{"compound": "glassy (HfO₂)₀.₈₇(Nb₂O₅)₀.₁₃", "method": "r2SCAN+rVV10", "remark": "a learned potential made the glass; this method failed its lab check; its conductivities tend to be low", "Allen–Feldman (AF) thermal conductivity at room temperature [W m-1 K-1]": 0.816, "thermal diffusivity α at room temperature [mm²/s]": 0.328}
{"compound": "glassy Sb₁₅Se₅₁S₃₄", "method": "r2SCAN+rVV10", "remark": "a learned potential made the glass; this method failed its lab check; its conductivities tend to be low", "Allen–Feldman (AF) thermal conductivity at room temperature [W m-1 K-1]": 0.143, "thermal diffusivity α at room temperature [mm²/s]": 0.107}
{"compound": "glassy In₁₄Te₈₆", "method": "r2SCAN+rVV10", "remark": "a learned potential made the glass; this method failed its lab check; its conductivities tend to be low", "Allen–Feldman (AF) thermal conductivity at room temperature [W m-1 K-1]": 0.140, "thermal diffusivity α at room temperature [mm²/s]": 0.124}
{"compound": "glassy Si₀.₉₃Mg₀.₀₇O₀.₉₆₅N₀.₆₄₃", "method": "r2SCAN+rVV10", "remark": "a learned potential made the glass; this method failed its lab check; its conductivities tend to be low", "Allen–Feldman (AF) thermal conductivity at room temperature [W m-1 K-1]": 1.05, "thermal diffusivity α at room temperature [mm²/s]": 0.552}
{"compound": "amorphous Si85H8C7 at 2.114 g/cm³", "method": "r2SCAN+rVV10", "remark": "a learned potential made the glass; this method failed its lab check; its conductivities tend to be low", "Allen–Feldman (AF) thermal conductivity at room temperature [W m-1 K-1]": 0.640, "thermal diffusivity α at room temperature [mm²/s]": 0.397}
{"compound": "glassy (ZrO₂)₀.₆(SrO)₀.₄", "method": "r2SCAN+rVV10", "remark": "a learned potential made the glass; this method failed its lab check; its conductivities tend to be low", "Allen–Feldman (AF) thermal conductivity at room temperature [W m-1 K-1]": 0.793, "thermal diffusivity α at room temperature [mm²/s]": 0.356}
{"compound": "glassy Ge₈Sb₉Te₈₃", "method": "r2SCAN+rVV10", "remark": "a learned potential made the glass; this method failed its lab check; its conductivities tend to be low", "Allen–Feldman (AF) thermal conductivity at room temperature [W m-1 K-1]": 0.143, "thermal diffusivity α at room temperature [mm²/s]": 0.127}
{"compound": "glassy Si₁₇C₆₄N₅H₁₄ (at.%, 2.744 g/cm3)", "method": "r2SCAN+rVV10", "remark": "a learned potential made the glass; the glass is under strong stress; this method failed its lab check; its conductivities tend to be low", "Allen–Feldman (AF) thermal conductivity at room temperature [W m-1 K-1]": 1.32, "thermal diffusivity α at room temperature [mm²/s]": 0.644}
{"compound": "glassy (Al₂O₃)₀.₆₉₅(ZrO₂)₀.₃₀₅", "method": "r2SCAN+rVV10", "remark": "a learned potential made the glass; this method failed its lab check; its conductivities tend to be low", "Allen–Feldman (AF) thermal conductivity at room temperature [W m-1 K-1]": 1.35, "thermal diffusivity α at room temperature [mm²/s]": 0.533}
{"compound": "amorphous In61Si21Ga11W7 oxide", "method": "r2SCAN+rVV10", "remark": "a learned potential made the glass; this method failed its lab check; its conductivities tend to be low", "Allen–Feldman (AF) thermal conductivity at room temperature [W m-1 K-1]": 0.677, "thermal diffusivity α at room temperature [mm²/s]": 0.284}
{"compound": "amorphous Hf80Si20 oxynitride with 48% N", "method": "r2SCAN+rVV10", "remark": "a learned potential made the glass; this method failed its lab check; its conductivities tend to be low", "Allen–Feldman (AF) thermal conductivity at room temperature [W m-1 K-1]": 0.739, "thermal diffusivity α at room temperature [mm²/s]": 0.311}
{"compound": "glassy Ge₁₈As₃₉Te₂₈Se₁₅", "method": "r2SCAN+rVV10", "remark": "a learned potential made the glass; this method failed its lab check; its conductivities tend to be low", "Allen–Feldman (AF) thermal conductivity at room temperature [W m-1 K-1]": 0.140, "thermal diffusivity α at room temperature [mm²/s]": 0.106}
{"compound": "amorphous La54Y24Al22 oxide", "method": "r2SCAN+rVV10", "remark": "a learned potential made the glass; this method failed its lab check; its conductivities tend to be low", "Allen–Feldman (AF) thermal conductivity at room temperature [W m-1 K-1]": 0.751, "thermal diffusivity α at room temperature [mm²/s]": 0.348}
{"compound": "glassy (SnO₂)₀.₅₉₄(In₂O₃)₀.₂₁₂(GeO₂)₀.₁₉₄", "method": "r2SCAN+rVV10", "remark": "a learned potential made the glass; this method failed its lab check; its conductivities tend to be low", "Allen–Feldman (AF) thermal conductivity at room temperature [W m-1 K-1]": 0.792, "thermal diffusivity α at room temperature [mm²/s]": 0.321}
{"compound": "glassy (Y₂O₃)₀.₂₄₂(HfO₂)₀.₃₈₅(ZrO₂)₀.₃₇₃", "method": "r2SCAN+rVV10", "remark": "a learned potential made the glass; this method failed its lab check; its conductivities tend to be low", "Allen–Feldman (AF) thermal conductivity at room temperature [W m-1 K-1]": 0.926, "thermal diffusivity α at room temperature [mm²/s]": 0.372}
{"compound": "glassy (Ta₂O₅)₀.₅₃₈(SiO₂)₀.₄₆₂", "method": "r2SCAN+rVV10", "remark": "a learned potential made the glass; this method failed its lab check; its conductivities tend to be low", "Allen–Feldman (AF) thermal conductivity at room temperature [W m-1 K-1]": 0.646, "thermal diffusivity α at room temperature [mm²/s]": 0.318}